Within r²SCAN+rVV10, a loss peak (mostly the O-H stretch of weakly hydrogen-bonded OH bonded to Si) in the infrared difference spectrum (after less before, reacting groups only, field normal to the surface, 20 cm-1 line width) of the step O-HfCl3* + H2O → O-HfCl2(OH)* + HCl (earlier: HfCl4 binds at O-H and loses Cl as HCl) on α-cristobalite SiO2(101) surface with 4.9 single silanol groups per nm² (in-plane cell area of 1.6 nm²) (remark: such values missed their lab check in r2SCAN+rVV10; the product may have lower forms) is found to have a harmonic wavenumber of 3776 cm-1.
The band of the wag of NH2 bonded to two Si (one mode per cell) at the reacting site before the step N-MoF5* + N2H4 → N-MoF4(NHNH2)* + HF (earlier: MoF6 binds at N-H and loses F as HF; one surface proton had also moved) on β-Si3N4(0001) surface terminated with 6.0 NH2 and 6.0 NH per nm² (in-plane cell area of 1.5 nm²) was studied in rev-vdW-DF2 (remark: such values missed their lab check in r2SCAN+rVV10), where its harmonic wavenumber equals 1236 cm-1.